Calculated properties

## chalcopyrite As2CdGe (space group I-42d), Sb atom occupying an As lattice site, 1 in every 16 substituted
PBEsol results
substitution energy E_sub: 0.37 eV

## In3S8TiY3 (space group R-3m), neutral interstitial H atom, 30-atom host supercell, chemical potentials taken from the elemental phases
vdW-DF3-opt1 results
formation enthalpy: 0.97 eV

## BaHfO6PbZr (space group Cm)
SevenNet-l3i5 (machine-learned potential) results
ω_max(Γ) of the simulation cell: 775.0 cm^-1

## S2TaTe2W (space group P-6m2), P atom occupying a Te lattice site, 1 in every 8 substituted
vdW-DF results
density of states N(E) averaged over approximately EF ± 0.4 eV: 0.527 states/eV per atom

## delafossite CuInO2
PBEsol results
calculated maximum gap around the Fermi energy: 0.359 eV
calculated highest occupied to lowest unoccupied eigenvalue gap: 0.359 eV

## Al7Ca3Cu2 (space group C2/m), Fe atom occupying a Cu lattice site, 1 in every 6 substituted
PBEsol results
density of states N(E) averaged over approximately EF ± 0.4 eV: 0.464 states/eV per atom
near-EF spin polarization: -10.89 %
total spin magnetic moment of the cell: 1.769 μB
largest atomic spin magnetic moment: 1.753 μB

## Cl6NaSr2Tl (space group R3), Zn atom occupying a Tl lattice site, 1 in every 4 substituted
HSE06 results
calculated maximum gap around the Fermi energy: 2.407 eV
calculated highest occupied to lowest unoccupied eigenvalue gap: 1.604 eV
total spin magnetic moment of the cell: 1 μB
largest atomic spin magnetic moment: 0.445 μB

## AuInLa3Mg2Pt2 (space group Amm2), (010) surface plane, d_slab = 19.7 Å
HISS results
remark: doubtful: it includes the strain energy of another functional's geometry
surface formation energy: 1.16 J m⁻²